Computed values

Y2GeS (R-3m) by G0W0@r²SCAN => inelastic lifetime τ of 2 eV electrons in the G0W0 approximation 8.8 fs, electron inelastic mean free path λ at 2 eV in the G0W0 approximation 6.4 nm, electron inelastic mean free path λ at 5 eV in the G0W0 approximation 1.0 nm, G0W0 hole lifetime at 2 eV 2.3 fs, hot-hole inelastic mean free path λh at 2 eV from one-shot GW 0.6 nm
scandium platinum telluride (Sc4PtTe) (Pnma) by G0W0@r²SCAN => inelastic lifetime τ of 2 eV electrons in the G0W0 approximation 3.24 fs, electron inelastic mean free path λ at 2 eV in the G0W0 approximation 0.4 nm, electron inelastic mean free path λ at 5 eV in the G0W0 approximation 0.2 nm, G0W0 hole lifetime at 2 eV 2.3 fs, hot-hole inelastic mean free path λh at 2 eV from one-shot GW 0.8 nm
A15 Mo3Ge by G0W0@r²SCAN => inelastic lifetime τ of 2 eV electrons in the G0W0 approximation 9.3 fs, electron inelastic mean free path λ at 2 eV in the G0W0 approximation 3.1 nm, electron inelastic mean free path λ at 5 eV in the G0W0 approximation 0.8 nm, G0W0 hole lifetime at 2 eV 15.3 fs, hot-hole inelastic mean free path λh at 2 eV from one-shot GW 4.3 nm
HfOs2 (I41/amd), start: r²SCAN by G0W0@r²SCAN => inelastic lifetime τ of 2 eV electrons in the G0W0 approximation 7.41 fs, electron inelastic mean free path λ at 2 eV in the G0W0 approximation 2.9 nm, G0W0 hole lifetime at 2 eV 3.5 fs, hot-hole inelastic mean free path λh at 2 eV from one-shot GW 0.9 nm, electron inelastic mean free path λ at 5 eV in the G0W0 approximation 0.7 nm
zirconium titanium nitride (ZrTi2N) (P63/mmc) by G0W0@r²SCAN => inelastic lifetime τ of 2 eV electrons in the G0W0 approximation 4.0 fs, electron inelastic mean free path λ at 2 eV in the G0W0 approximation 1.0 nm, electron inelastic mean free path λ at 5 eV in the G0W0 approximation 0.3 nm, G0W0 hole lifetime at 2 eV 2.5 fs, hot-hole inelastic mean free path λh at 2 eV from one-shot GW 0.61 nm
niobium vanadium carbide (NbV2C) (Cmmm) by G0W0@r²SCAN => inelastic lifetime τ of 2 eV electrons in the G0W0 approximation 5.0 fs, electron inelastic mean free path λ at 2 eV in the G0W0 approximation 1.6 nm, electron inelastic mean free path λ at 5 eV in the G0W0 approximation 0.5 nm, G0W0 hole lifetime at 2 eV 4.9 fs, hot-hole inelastic mean free path λh at 2 eV from one-shot GW 1.3 nm
Y4Zn3Ga (Pmm2), start: r²SCAN by G0W0@r²SCAN => inelastic lifetime τ of 2 eV electrons in the G0W0 approximation 3.03 fs, electron inelastic mean free path λ at 2 eV in the G0W0 approximation 1.3 nm, G0W0 hole lifetime at 2 eV 1.7 fs, hot-hole inelastic mean free path λh at 2 eV from one-shot GW 0.9 nm, electron inelastic mean free path λ at 5 eV in the G0W0 approximation 0.4 nm
Ac-Pt compound AcPt3 (P63/mmc) by G0W0@r²SCAN => inelastic lifetime τ of 2 eV electrons in the G0W0 approximation 9.2 fs, electron inelastic mean free path λ at 2 eV in the G0W0 approximation 2.4 nm, electron inelastic mean free path λ at 5 eV in the G0W0 approximation 0.7 nm, G0W0 hole lifetime at 2 eV 5.8 fs, hot-hole inelastic mean free path λh at 2 eV from one-shot GW 0.8 nm
aluminum silicide (Al3Si) (Pm-3m) by G0W0@r²SCAN => inelastic lifetime τ of 2 eV electrons in the G0W0 approximation 12.7 fs, electron inelastic mean free path λ at 2 eV in the G0W0 approximation 19.4 nm, electron inelastic mean free path λ at 5 eV in the G0W0 approximation 4.3 nm, G0W0 hole lifetime at 2 eV 11.7 fs, hot-hole inelastic mean free path λh at 2 eV from one-shot GW 15.4 nm
La5AsS4 (I4/mmm) by G0W0@r²SCAN => inelastic lifetime τ of 2 eV electrons in the G0W0 approximation 5.7 fs, electron inelastic mean free path λ at 2 eV in the G0W0 approximation 0.3 nm, electron inelastic mean free path λ at 5 eV in the G0W0 approximation 0.5 nm, G0W0 hole lifetime at 2 eV 10.9 fs, hot-hole inelastic mean free path λh at 2 eV from one-shot GW 3.41 nm
platinum telluride (Pt3Te2) (R32) by G0W0@r²SCAN => inelastic lifetime τ of 2 eV electrons in the G0W0 approximation 10.1 fs, electron inelastic mean free path λ at 2 eV in the G0W0 approximation 4.8 nm, electron inelastic mean free path λ at 5 eV in the G0W0 approximation 1.41 nm, G0W0 hole lifetime at 2 eV 11.0 fs, hot-hole inelastic mean free path λh at 2 eV from one-shot GW 2.4 nm
scandium ruthenium carbide (Sc3RuC4) (Immm) by G0W0@r²SCAN => inelastic lifetime τ of 2 eV electrons in the G0W0 approximation 6.4 fs, electron inelastic mean free path λ at 2 eV in the G0W0 approximation 1.83 nm, electron inelastic mean free path λ at 5 eV in the G0W0 approximation 0.5 nm, G0W0 hole lifetime at 2 eV 5.0 fs, hot-hole inelastic mean free path λh at 2 eV from one-shot GW 2.0 nm
AuZnGa (F-43m) by G0W0@r²SCAN => inelastic lifetime τ of 2 eV electrons in the G0W0 approximation 9.4 fs, electron inelastic mean free path λ at 2 eV in the G0W0 approximation 10.4 nm, electron inelastic mean free path λ at 5 eV in the G0W0 approximation 3.18 nm, G0W0 hole lifetime at 2 eV 7.1 fs, hot-hole inelastic mean free path λh at 2 eV from one-shot GW 8.3 nm
Pd-Ag compound Pd3Ag (Cmmm) by G0W0@r²SCAN => inelastic lifetime τ of 2 eV electrons in the G0W0 approximation 8.5 fs, electron inelastic mean free path λ at 2 eV in the G0W0 approximation 10.9 nm, electron inelastic mean free path λ at 5 eV in the G0W0 approximation 3.1 nm, G0W0 hole lifetime at 2 eV 1.7 fs, hot-hole inelastic mean free path λh at 2 eV from one-shot GW 0.5 nm
ZnZr4N3 (P63/mmc) by G0W0@r²SCAN => inelastic lifetime τ of 2 eV electrons in the G0W0 approximation 6.9 fs, electron inelastic mean free path λ at 2 eV in the G0W0 approximation 3.2 nm, electron inelastic mean free path λ at 5 eV in the G0W0 approximation 0.6 nm, G0W0 hole lifetime at 2 eV 3.7 fs, hot-hole inelastic mean free path λh at 2 eV from one-shot GW 1.8 nm
nickel silicide (Ni3Si4) (R-3m) by G0W0@r²SCAN => inelastic lifetime τ of 2 eV electrons in the G0W0 approximation 14.3 fs, electron inelastic mean free path λ at 2 eV in the G0W0 approximation 11.9 nm, electron inelastic mean free path λ at 5 eV in the G0W0 approximation 2.5 nm, G0W0 hole lifetime at 2 eV 8.7 fs, hot-hole inelastic mean free path λh at 2 eV from one-shot GW 1.5 nm
niobium nickel arsenide (NbNiAs2) (Pnma) by G0W0@r²SCAN => inelastic lifetime τ of 2 eV electrons in the G0W0 approximation 8.2 fs, electron inelastic mean free path λ at 2 eV in the G0W0 approximation 2.25 nm, electron inelastic mean free path λ at 5 eV in the G0W0 approximation 0.6 nm, G0W0 hole lifetime at 2 eV 6.2 fs, hot-hole inelastic mean free path λh at 2 eV from one-shot GW 0.7 nm
PuNi3-type YIr3 by G0W0@r²SCAN => inelastic lifetime τ of 2 eV electrons in the G0W0 approximation 7.1 fs, electron inelastic mean free path λ at 2 eV in the G0W0 approximation 1.7 nm, electron inelastic mean free path λ at 5 eV in the G0W0 approximation 0.7 nm, G0W0 hole lifetime at 2 eV 3.3 fs, hot-hole inelastic mean free path λh at 2 eV from one-shot GW 1.1 nm
Sc-Pd compound ScPd (Fm-3m) by G0W0@r²SCAN => inelastic lifetime τ of 2 eV electrons in the G0W0 approximation 4.8 fs, electron inelastic mean free path λ at 2 eV in the G0W0 approximation 1.9 nm, electron inelastic mean free path λ at 5 eV in the G0W0 approximation 0.7 nm, G0W0 hole lifetime at 2 eV 5.6 fs, hot-hole inelastic mean free path λh at 2 eV from one-shot GW 2.6 nm
Ag-In compound Ag2In3 (P-3m1) by G0W0@r²SCAN => inelastic lifetime τ of 2 eV electrons in the G0W0 approximation 13.4 fs, electron inelastic mean free path λ at 2 eV in the G0W0 approximation 16.7 nm, electron inelastic mean free path λ at 5 eV in the G0W0 approximation 3.5 nm, G0W0 hole lifetime at 2 eV 10.2 fs, hot-hole inelastic mean free path λh at 2 eV from one-shot GW 10.9 nm
K-Pd-Pb compound KPd2Pb (Pmmn) by G0W0@r²SCAN => inelastic lifetime τ of 2 eV electrons in the G0W0 approximation 5.4 fs, electron inelastic mean free path λ at 2 eV in the G0W0 approximation 3.3 nm, electron inelastic mean free path λ at 5 eV in the G0W0 approximation 0.9 nm, G0W0 hole lifetime at 2 eV 5.2 fs, hot-hole inelastic mean free path λh at 2 eV from one-shot GW 0.7 nm
BaHgIn (Imm2) by G0W0@r²SCAN => inelastic lifetime τ of 2 eV electrons in the G0W0 approximation 5.8 fs, electron inelastic mean free path λ at 2 eV in the G0W0 approximation 2.22 nm, electron inelastic mean free path λ at 5 eV in the G0W0 approximation 0.8 nm, G0W0 hole lifetime at 2 eV 3.1 fs, hot-hole inelastic mean free path λh at 2 eV from one-shot GW 1.9 nm
CaHf3N4 (Cmmm), start: r²SCAN by G0W0@r²SCAN => inelastic lifetime τ of 2 eV electrons in the G0W0 approximation 6.0 fs, electron inelastic mean free path λ at 2 eV in the G0W0 approximation 4.2 nm, G0W0 hole lifetime at 2 eV 5.5 fs, hot-hole inelastic mean free path λh at 2 eV from one-shot GW 4.1 nm, electron inelastic mean free path λ at 5 eV in the G0W0 approximation 1.2 nm
B2 NiAl (Pm-3m) by G0W0@r²SCAN => inelastic lifetime τ of 2 eV electrons in the G0W0 approximation 9.0 fs, electron inelastic mean free path λ at 2 eV in the G0W0 approximation 6.6 nm, electron inelastic mean free path λ at 5 eV in the G0W0 approximation 3.4 nm, G0W0 hole lifetime at 2 eV 5.2 fs, hot-hole inelastic mean free path λh at 2 eV from one-shot GW 0.95 nm
La-Pd-Ga compound LaPdGa6 (P4/mmm) by G0W0@r²SCAN => inelastic lifetime τ of 2 eV electrons in the G0W0 approximation 16.1 fs, electron inelastic mean free path λ at 2 eV in the G0W0 approximation 2.1 nm, electron inelastic mean free path λ at 5 eV in the G0W0 approximation 1.1 nm, G0W0 hole lifetime at 2 eV 11.1 fs, hot-hole inelastic mean free path λh at 2 eV from one-shot GW 5.6 nm
Ca-Hg-Tl compound Ca2HgTl (Fm-3m) by G0W0@r²SCAN => inelastic lifetime τ of 2 eV electrons in the G0W0 approximation 8.3 fs, electron inelastic mean free path λ at 2 eV in the G0W0 approximation 3.7 nm, electron inelastic mean free path λ at 5 eV in the G0W0 approximation 0.5 nm, G0W0 hole lifetime at 2 eV 2.2 fs, hot-hole inelastic mean free path λh at 2 eV from one-shot GW 1.7 nm
Ti-Bi compound Ti3Bi2 (R-3m) by G0W0@r²SCAN => inelastic lifetime τ of 2 eV electrons in the G0W0 approximation 3.8 fs, electron inelastic mean free path λ at 2 eV in the G0W0 approximation 0.4 nm, electron inelastic mean free path λ at 5 eV in the G0W0 approximation 0.4 nm, G0W0 hole lifetime at 2 eV 4.1 fs, hot-hole inelastic mean free path λh at 2 eV from one-shot GW 1.1 nm
CaRhIn4 (Pmma) by G0W0@r²SCAN => inelastic lifetime τ of 2 eV electrons in the G0W0 approximation 14.0 fs, electron inelastic mean free path λ at 2 eV in the G0W0 approximation 7.9 nm, electron inelastic mean free path λ at 5 eV in the G0W0 approximation 1.0 nm, G0W0 hole lifetime at 2 eV 8.9 fs, hot-hole inelastic mean free path λh at 2 eV from one-shot GW 2.0 nm
Zr-Ir-In compound Zr2Ir2In (P4/mbm), start: r²SCAN by G0W0@r²SCAN => inelastic lifetime τ of 2 eV electrons in the G0W0 approximation 10.2 fs, electron inelastic mean free path λ at 2 eV in the G0W0 approximation 3.1 nm, G0W0 hole lifetime at 2 eV 8.5 fs, hot-hole inelastic mean free path λh at 2 eV from one-shot GW 2.0 nm, electron inelastic mean free path λ at 5 eV in the G0W0 approximation 0.8 nm
Au-Bi compound AuBi2 (Pa-3) by G0W0@r²SCAN => inelastic lifetime τ of 2 eV electrons in the G0W0 approximation 9.2 fs, electron inelastic mean free path λ at 2 eV in the G0W0 approximation 4.5 nm, electron inelastic mean free path λ at 5 eV in the G0W0 approximation 1.3 nm, G0W0 hole lifetime at 2 eV 6.2 fs, hot-hole inelastic mean free path λh at 2 eV from one-shot GW 4.0 nm
Zr3GeN2 (P63/mmc) by G0W0@r²SCAN => inelastic lifetime τ of 2 eV electrons in the G0W0 approximation 7.5 fs, electron inelastic mean free path λ at 2 eV in the G0W0 approximation 3.5 nm, electron inelastic mean free path λ at 5 eV in the G0W0 approximation 0.6 nm, G0W0 hole lifetime at 2 eV 6.8 fs, hot-hole inelastic mean free path λh at 2 eV from one-shot GW 3.7 nm
Ag4Zn3Al2 (P-1) by G0W0@r²SCAN => inelastic lifetime τ of 2 eV electrons in the G0W0 approximation 18.6 fs, electron inelastic mean free path λ at 2 eV in the G0W0 approximation 17.2 nm, electron inelastic mean free path λ at 5 eV in the G0W0 approximation 3.89 nm, G0W0 hole lifetime at 2 eV 15.9 fs, hot-hole inelastic mean free path λh at 2 eV from one-shot GW 16.7 nm